Simulation summary

a-SiO2 with an OH site density of 4.1 sites/nm², reaction O-H* + Ru(cymene)(chd) → O-Ru(cymene)(chd·H)* (Ru(cymene)(chd) = (1,3-cyclohexadiene)(p-cymene)ruthenium) at a full inhibitor layer of acetic acid (bound by AcOH + OH* → C2H3O2* + H2O; 3.4 per nm²), less one molecule per cell,, 1.45 nm² periodic slab model by r2SCAN+rVV10 (remark: an unconfirmed saddle; one patch of a glass that a learned potential made; the slab has a lower form) -> Bader charge of the reacting O atom at the transition state -1.55 e, Bader charge of the reacting H atom at the transition state 0.34 e, Bader charge of the reacting Ru atom at the transition state 0.75 e, Bader charge of the reacting C atom at the transition state -0.20 e